First-principles data

[r2SCAN] Ba3Ag2In4 (space group C2/m): electrons per atom (filled shells, In 5p) = 2.6, band centre from the Fermi level (filled shells, In 5p) = -1.51 eV
[HSE06] ordered Cs0.2K0.8Br (space group Immm): computed least direct gap = 5.56 eV, computed band gap with spin-orbit coupling = 5.39 eV, computed least direct gap with spin-orbit coupling = 5.39 eV